r2SCAN+U run on CsFeF4 (cesium iron fluoride) [P4/nmm] finished: magnetic moment = 0.00 μB per atom
r2SCAN+U run on Mn3OF5 [C2/m] finished: magnetic moment = 0.00 μB per atom
GGA-PBE run on Dy2ReOsB4 [Pmn21] (remark: 4f moments left out) finished: magnetic moment = 0.00 μB per atom
r²SCAN run on Ti2Mn2AlC3 (titanium manganese aluminum carbide) [P6_3/mmc] finished: magnetic moment = 0.00 μB per atom
r2SCAN+rVV10 run on ThSn2Te4 [I-42d] finished: magnetic moment = 0.00 μB per atom
r2SCAN+U run on K4Ti2Ta2O11 (potassium titanium tantalum oxide) [R-3m] finished: magnetic moment = 0.00 μB per atom
PBE0 run on KDy(CO3)2 [C2/c] (remark: 4f moments left out) finished: magnetic moment = 0.00 μB per atom
r²SCAN run on CoCuAl6 intermetallic [Pmc2_1] finished: magnetic moment = 0.00 μB per atom
r2SCAN+rVV10 run on SiAs2 [Cm] finished: magnetic moment = 0.00 μB per atom
r²SCAN run on MnFeCo4P2 (manganese iron cobalt phosphide) [P4/nmm] finished: magnetic moment = 1.62 μB per atom
r²SCAN run on Cs2UO4 (cesium uranium oxide) [I4/mmm] finished: magnetic moment = 0.00 μB per atom
r2SCAN+rVV10 run on Ba3Au2O6 (barium gold oxide) [Pmmm] finished: magnetic moment = 0.00 μB per atom
GGA-PBE run on LaCr2B6 [Immm] finished: magnetic moment = 0.00 μB per atom
r2SCAN+rVV10 run on NaLi2TaTe4 [P-42m] finished: magnetic moment = 0.00 μB per atom
r2SCAN+rVV10 run on SnTaS3 [Pnma] finished: magnetic moment = 0.00 μB per atom
HSE06+D3 run on CNI [R3m] finished: magnetic moment = 0.00 μB per atom
r²SCAN run on Li2PdGe [F-43m] finished: magnetic moment = 0.00 μB per atom
r2SCAN+rVV10 run on LuWO4Cl [P-1] finished: magnetic moment = 0.00 μB per atom
r²SCAN run on alpha-Ca2SiO4 [P-3m1] finished: magnetic moment = 0.00 μB per atom
r²SCAN run on TlCu2InSe4 [I-42m] finished: magnetic moment = 0.00 μB per atom
r2SCAN+rVV10 run on RbAl2AsO6 [P-31m] finished: magnetic moment = 0.00 μB per atom
r²SCAN run on Ca4Rh9Pb3B2 (calcium rhodium lead boride) [P-6m2] finished: magnetic moment = 0.00 μB per atom
HSE run on Lu2BeB2O7 [P-42_1m] finished: magnetic moment = 0.00 μB per atom
r²SCAN run on LiAg2PS4 [I-42m] finished: magnetic moment = 0.00 μB per atom
r²SCAN run on NaCuMnS2 (sodium copper manganese sulfide) [Fdd2] finished: magnetic moment = 0.00 μB per atom
GGA-PBE run on Pb4O3Br2 [P4_2/mcm] finished: magnetic moment = 0.00 μB per atom
r²SCAN run on K2PdRuO6 [Imma] finished: magnetic moment = 0.00 μB per atom
r²SCAN run on V2Fe4ZnGe (vanadium iron zinc germanide) [P4/mmm] finished: magnetic moment = 0.00 μB per atom
HSE run on NaLi5B2N4 [P-1] finished: magnetic moment = 0.00 μB per atom
r²SCAN run on TbNiAl [P-62m] (remark: 4f moments left out) finished: magnetic moment = 0.00 μB per atom
r²SCAN run on CsFe2Sb2 [Cmcm] finished: magnetic moment = 0.00 μB per atom
r2SCAN+U run on Mn4NCl5 [P31m] finished: magnetic moment = 0.00 μB per atom